Simulation summary

Task: estimate the r2SCAN meta-GGA result for an AgGaP2Se6 monolayer isostructural with monolayer CuInP2S6 (with the ferroelectric distortion removed, ferroelectric-phase lattice kept) (remark: not checked against measurements; it has no polar well).
Answer: energy relative to the polar form -0.01 meV per 10-atom cell

Task: estimate the r2SCAN+rVV10 result for an MFM capacitor at V = 0 (film: Pca21 Hf0.5Zr0.5O2 (001), both electrodes: Mo (110)) (8 cation planes thick, ordered alloy, bcc Mo strained to fit the film, abrupt single-domain model, polarization counted from cubic fluorite, with Sr in place of all the outermost cations and 1 O removed for each outermost cation at its top interface, polarized toward the top interface) (remark: not checked against measurements; the film became distorted at an interface).
Answer: shift of the top interface's electron barrier from the stoichiometric interface's 1.06 eV